Computed values

[GGA-PBEsol] CdAlBiS in R3m: bulk modulus B = 48 GPa